DFT results

AlH(CH3)Cl adsorbed on Al-terminated Al3Ta(110) by rev-vdW-DF2 => intra-adsorbate Al–Cl bond length 2.36 angstrom, intra-adsorbate Al–H bond length 1.81 angstrom
amorphous In-Ga-Zn-O (In:Ga:Zn = 10:1:1), In atom (bonded to 5 O; to 6 O without the defect; 3.15 Å from the defect) at interstitial H (charge -1; as H on metal; nearest metals In at 1.8 Å, In at 2.1 Å, In at 2.9 Å, In at 2.9 Å and In at 3.2 Å) by LAK on r2SCAN geometries (remark: such values missed their lab check, which had only other elements; a learned potential made the glass; usually not the lowest form at this charge) => C_Q (e²qQ/h) of ¹¹⁵In 107 MHz